Calculated properties

[B3LYP-D4/C-PCM with no outer waters] aqueous [CrCl(H2O)5]²⁺, octahedral, quartet: bond length from Cr to Cl = 2.274 Å, shortest bond length from Cr to water = 2.004 Å, longest bond length from Cr to water = 2.041 Å
[B3LYP-D4/C-PCM with no outer waters] water-solvated [CrCl₂(H₂O)₃] complex, square pyramidal, quintet: bond length from Cr to Cl = 2.376 Å, shortest bond length from Cr to water = 2.085 Å, longest bond length from Cr to water = 2.395 Å